DFT results

* Ru(CH3C(CH)C(CH2)CH3)(CO)3 adsorbed on the Ru(0001) surface: rev-vdW-DF2 minimum Ru-Ru bond length between adsorbate and surface 2.63 Å, shortest adsorbate-to-substrate C–Ru bond distance 2.08 Å, shortest adsorbate-to-substrate O–Ru bond distance 2.20 Å, maximum Ru-C bond length within the adsorbate 2.42 Å, C–H bond length in the adsorbate 1.15 Å, max. C-C bond length (adsorbate) 1.51 Å